DFT results

- LaRhIn5 [P4/mmm], r2SCAN structure: LAK + Boltzmann transport with a constant mean free path (remark: the same calculation in r2SCAN missed its lab check) ordinary Hall coefficient R0 at 295 K in a weak field parallel to a (negative for electron-like carriers) 4.95 ×10⁻¹⁰ m³/C, ordinary Hall coefficient R0 in the low-field limit (T = 295 K, H ∥ c, negative for electrons) -2.68 ×10⁻¹⁰ m³/C, orientation-averaged normal Hall coefficient at 295 K (low field, negative for n-type conduction) 2.41 ×10⁻¹⁰ m³/C